Computed values

Formula	Symmetry	Case	Method	Remark	Compression modulus [GPa]	measured
Sr3In4	Immm	-	PET-OMAD-S (machine-learned potential)	-	28	-
Ru2NiCu	R-3m	-	PET-OMat-S (machine-learned potential)	-	219	-
Na4BaAs2	R-3m	-	PET-MAD-S 1.6 (machine-learned potential)	-	27	-
rock-salt lanthanum arsenide	-	-	PET-OMAD-S (machine-learned potential)	-	79	bulk modulus 92 GPa
Zr2InS	R3m	-	PET-MAD-S 1.6 (machine-learned potential)	doubtful: it relaxed to a cell whose proportions differ from the given one's by over 8%	113	-
YLuH4	P4/nmm	2/2 SL	PBEsol	-	93	-
YPdZn2Al	Imm2	-	HSEsol	-	95	-
Ti6SiAs	Pm-3	-	PBEsol	-	139	-
SrLaAg2Ga2	P-3m1	-	PBEsol	-	47	-
CuNi2Al3	P4/mmm	-	r2SCAN	-	162	-
YSc4AlN6	P-3m1	-	PET-OMAD-S (machine-learned potential)	-	197	-
CaRhNiSi2	I-4m2	-	SevenNet-l3i5 (machine-learned potential)	-	113	-
Sc5Ni3	P4/mmm	-	r2SCAN	-	84	-
BaPdP	P63/mmc	-	PBEsol	-	76	-
ordered Cd0.75Zn0.25S0.75Te0.25	R3m	-	LC-ωPBE	-	67	-
Ta3Mn	P4/mmm	-	r2SCAN	-	216	-
WMnFeAl	F-43m	-	PBEsol	-	265	-
Hg4ZnSe5	R3m	-	PBEsol	-	53	-
BaAuAl2Ge	I4mm	-	HSE06	-	67	-
AgAlSnS4	I-4	-	PET-OMat-S+D3(BJ) (machine-learned potential)	-	36	-
PbGe8Si3	P3m1	-	GFN1-xTB (tight binding)	-	65	-
Rb2MnI5Br	I4mm	-	SevenNet-l3i5 (machine-learned potential)	-	10	-
Sr3Be3SbAs2H3	R3	-	HISS+SOC	-	60	-
CaMoN2	P63/mmc	-	PET-MAD-S 1.6+D3(BJ) (machine-learned potential)	-	223	-
Ti2Zn	P63/mmc	-	HSE06	doubtful: a missing or small moment may come from starting with too little spin, or none	121	-
cubic perovskite BaNbO3	Pm-3m	under 15 GPa	PBEsol	-	253	-
ZrTiLiIn	P4mm	-	MACE-MPA-0 (machine-learned potential)	-	68	-
Ti6Se5O	P-62m	-	PBEsol	-	139	-
BeCd4Se5	I-4	-	PBEsol	-	56	-
SiC3O8	C2	-	PBEsol	-	89	-
SrNbNO2	P4mm	-	PET-OMAD-S (machine-learned potential)	-	105	-
PdNi4AlP	P4/mmm	-	PBEsol	-	206	-